| Crystal | Symmetry | Functional | Result |
|---|---|---|---|
| K2SnO2 | P212121 | r2SCAN | hole effective mass along the b axis 2.0 mₑ; hole mass along the a-axis 2.4 mₑ; hole mass parallel to the c-axis 2.4 mₑ |
| LiAc$_3$Ti$_2$O$_9$ | P$\bar{3}$m1 | r2SCAN | hole effective mass in the ab plane 1.5 mₑ; hole mass parallel to the c-axis 2.7 mₑ |